First-principles data

Crystal	Symmetry	System	Method	Remark	Result
3C-SiC	F-43m	Ga on C's site, charge +1, 2 unpaired electrons, no free-carrier scattering, 1e20 defects/cm³	HSE06 (partly with r2SCAN force constants) + T-matrix and Boltzmann transport	the same calculation in r2SCAN missed its lab check on dopants that give free carriers; the defect's scattering is probably a little low; leaves out scattering by the defect's spin or reorientation; rough, as its electronic state depends on the k-points	average phonon-defect relaxation rate 1/τ at 2 THz, force-constant change only 0.88 ns⁻¹; average phonon-defect relaxation rate 1/τ at 3 THz, force-constant change only 6.1 ns⁻¹; average phonon-defect relaxation rate 1/τ at 4 THz, force-constant change only 33 ns⁻¹; average phonon-defect relaxation rate 1/τ at 6 THz, force-constant change only 300 ns⁻¹; average phonon-defect relaxation rate 1/τ at 8 THz, force-constant change only 250 ns⁻¹; average phonon-defect relaxation rate 1/τ at 12 THz, force-constant change only 130 ns⁻¹
zinc-blende GeSi	F-43m	S on Ge's site, ordered model, neutral, 1e20 defects/cm³	PBEsol (partly with r2SCAN force constants) + T-matrix and Boltzmann transport	the same calculation in r2SCAN missed its lab check; rough, as its electronic state depends on the k-points; the real, disordered material conducts heat much less well; the force constants are rough	average phonon-defect relaxation rate 1/τ at 0.5 THz, force-constant change only 0.42 ns⁻¹; average phonon-defect relaxation rate 1/τ at 1 THz, force-constant change only 11 ns⁻¹; average phonon-defect relaxation rate 1/τ at 1.5 THz, force-constant change only 170 ns⁻¹; average phonon-defect relaxation rate 1/τ at 2 THz, force-constant change only 210 ns⁻¹; average phonon-defect relaxation rate 1/τ at 3 THz, force-constant change only 79 ns⁻¹; average phonon-defect relaxation rate 1/τ at 4 THz, force-constant change only 89 ns⁻¹
β-gallia	No. 12	W_Ga, octahedral Ga site, charge +2, 1 unpaired electron, no free-carrier scattering, 1e20 defects/cm³	PBEsol (partly with r2SCAN force constants) + T-matrix and Boltzmann transport	the same calculation in r2SCAN missed its lab check on dopants that give free carriers; the defect's scattering is probably a little low; leaves out scattering by the defect's spin or reorientation	average phonon-defect relaxation rate 1/τ at 1.5 THz, force-constant change only 1.8 ns⁻¹; average phonon-defect relaxation rate 1/τ at 2 THz, force-constant change only 12 ns⁻¹; average phonon-defect relaxation rate 1/τ at 3 THz, force-constant change only 77 ns⁻¹; average phonon-defect relaxation rate 1/τ at 4 THz, force-constant change only 62 ns⁻¹; average phonon-defect relaxation rate 1/τ at 6 THz, force-constant change only 72 ns⁻¹
tetragonal rutile stannic oxide	-	Mn_Sn, neutral, 3 unpaired electrons, 1e20 defects/cm³	r2SCAN + T-matrix and Boltzmann transport	this method missed its lab check; leaves out scattering by the defect's spin or reorientation	average phonon-defect relaxation rate 1/τ at 1.5 THz, force-constant change only 0.11 ns⁻¹; average phonon-defect relaxation rate 1/τ at 2 THz, force-constant change only 0.44 ns⁻¹; average phonon-defect relaxation rate 1/τ at 3 THz, force-constant change only 7.3 ns⁻¹; average phonon-defect relaxation rate 1/τ at 4 THz, force-constant change only 31 ns⁻¹; average phonon-defect relaxation rate 1/τ at 6 THz, force-constant change only 31 ns⁻¹; average phonon-defect relaxation rate 1/τ at 8 THz, force-constant change only 69 ns⁻¹